Compound; Case; Method; Remark; Result
bare TiN(100); "reaction [C4H9S]* + MoOCl4 → Cl* + [C4H9S]MoOCl3 at a full inhibitor layer of butanethiol (bound by BuSH → C4H9S* + ½ H2; 5.6 per nm²), 1.78 nm² cell"; r2SCAN+rVV10; "not checked against measurements; from a constrained structure, not a true saddle; the products lie above the transition state; the reference layer relaxed to a lower form; the top may be a constrained point on the way into the layer"; saddle-point energy relative to the isolated reactants 0.62 eV
amorphous Si3N4 with 4.3 NH2 and 4.3 NH per nm²; "reaction Ru(dmbd)(CO)3 → RuC9H10O3(NH2)* (in which the surface's Si-N bond parts, with what it took from the surface in brackets; Ru(dmbd)(CO)3 = tricarbonyl(2,3-dimethylbutadiene)ruthenium) at a full inhibitor layer of acetic acid (bound by AcOH + NH2* → C2H3O2* + NH3; 4.3 per nm²), less one molecule per cell,, 1.16 nm² cell"; r2SCAN+rVV10; "not checked against measurements; an unconfirmed saddle; its edge-sharing tetrahedra may be unusually reactive; one patch of a glass that a learned potential made; the slab has a lower form"; "saddle-point energy relative to the isolated reactants 0.89 eV; reaction barrier from the adsorbed state 1.67 eV; ΔETS, inhibited minus uninhibited surface, each at its best site -0.11 eV"
bare W(110) slab; "reaction HfCl4 → HfCl3* + Cl* at a full inhibitor layer of iodoethane (bound by EtI → C2H4* + I* + ½ H2; 2.7 per nm²), less one molecule per cell,, 1.48 nm² surface unit cell"; optB88-vdW//r2SCAN+rVV10; "not checked against measurements; a lower path may exist; from a constrained structure, not a true saddle; the inhibitors move aside, over an unknown barrier; the reference layer relaxed to a lower form; the top may be a constrained point on the way into the layer"; "saddle-point energy relative to the isolated reactants -0.56 eV; ΔETS, inhibited minus uninhibited surface, each at its best site 1.89 eV"
amorphous Al2O3 with 7.2 OH per nm²; "reaction O-H* + MoOCl4 → O-MoOCl3* + HCl at a full inhibitor layer of acetic acid (bound by AcOH + OH* → C2H3O2* + H2O; 5.4 per nm²), less one molecule per cell,, 1.11 nm² cell"; optB88-vdW//r2SCAN+rVV10; "not checked against measurements; a surface atom is drawn up, over an unknown barrier; an unconfirmed saddle; one patch of a glass that a learned potential made; the reference layer relaxed to a lower form; the slab has a lower form"; "saddle-point energy relative to the isolated reactants 0.77 eV; reaction barrier from the adsorbed state 1.76 eV; ΔETS, inhibited minus uninhibited surface, each at its best site 1.97 eV"
bare Ru(0001) slab; "reaction HfCp(NMe2)3 → Hf(C5H5)(NMe2)2* + NMe2* (HfCp(NMe2)3 = (cyclopentadienyl)tris(dimethylamido)hafnium) at a full inhibitor layer of ethanethiol (bound by EtSH → C2H5S* + ½ H2; 6.3 per nm²), 1.57 nm² surface unit cell"; rev-vdW-DF2//r2SCAN+rVV10; "not checked against measurements; from a constrained structure, not a true saddle"; "saddle-point energy relative to the isolated reactants 5.55 eV; reaction barrier from the adsorbed state 6.09 eV; ΔETS, inhibited minus uninhibited surface, each at its best site 7.33 eV"
amorphous SiO₂ with 4.1 OH/nm²; "reaction O-H* + RuO4 → O-RuO3(OH)* at a full inhibitor layer of methanesulfonic acid (bound by MeSO3H + OH* → CH3SO3* + H2O; 3.4 per nm²), less one molecule per cell,, 1.45 nm² surface unit cell"; optB88-vdW//r2SCAN+rVV10; "not checked against measurements; one patch of a glass that a learned potential made; the slab has a lower form"; "saddle-point energy relative to the isolated reactants 0.76 eV; reaction barrier from the adsorbed state 1.43 eV; ΔETS, inhibited minus uninhibited surface, each at its best site 0.23 eV; reaction energy from the separated reactants to the adsorbed products 0.51 eV"
amorphous HfO₂ with 6.7 OH/nm²; "reaction O-H* + HfCl4 → O-HfCl3* + HCl at a full inhibitor layer of (dimethylamino)trimethylsilane (bound by SiMe3(NMe2) + H* → SiC3H9* + C2H7N; 2.5 per nm²), less one molecule per cell,, 1.19 nm² surface unit cell"; rev-vdW-DF2//r2SCAN+rVV10; "not checked against measurements; from a constrained structure, not a true saddle; one patch of a glass that a learned potential made; the products lie above the transition state"; "saddle-point energy relative to the isolated reactants -0.76 eV; ΔETS, inhibited minus uninhibited surface, each at its best site 0.55 eV"
bare Mo(110); "reaction MoO2Cl2 → MoO2Cl* + Cl* at a full inhibitor layer of pyrrole (bound by pyrrole → C4H4N* + ½ H2; 4.6 per nm²), less one molecule per cell,, 1.54 nm² cell"; r2SCAN+rVV10; "not checked against measurements; from a constrained structure, not a true saddle; the inhibitors move aside, over an unknown barrier"; "saddle-point energy relative to the isolated reactants -2.37 eV; reaction barrier from the adsorbed state 2.15 eV"
bare Cu(111); "reaction [C2H3O2]* + Ru(EtCp)2 → EtCp* + [C2H3O2]Ru(EtCp)* (Ru(EtCp)2 = bis(ethylcyclopentadienyl)ruthenium) at a full inhibitor layer of acetic acid (bound by AcOH → C2H3O2* + ½ H2; 6.7 per nm²), 1.48 nm² cell"; rev-vdW-DF2//r2SCAN+rVV10; "not checked against measurements; a surface atom is drawn up, over an unknown barrier; from a constrained structure, not a true saddle"; "saddle-point energy relative to the isolated reactants 4.14 eV; reaction barrier from the adsorbed state 4.54 eV"